Simulation summary

| formula | case | method | remark | highest energy on the proposed pathway, relative to the vapour-phase reactant [eV] |
|---|---|---|---|---|
| elementary step Zn(C₂H₅)₂* → Zn(C₂H₅)* + C₂H₅* on Mo(110) at an F precoverage of 10.7 nm⁻² | lateral cell area: 1.12 nm² | optB88-vdW//rev-vdW-DF2 | the same calculation in rev-vdW-DF2 missed its lab check on clean surfaces' barriers; the layer has a lower arrangement that the search missed; the layer rearranges into a higher form than its reference, and a lower one may exist; no saddle, as the path falls straight to the products | -1.37 |
| the reaction Zn(C2H5)2* → Zn(C2H5)* + C2H5* on Ru(0001) | - | rev-vdW-DF2 | this method missed its lab check; it probably has a faster way to split; no saddle was found on the path; a reactant or product has no intact minimum | -1.21 |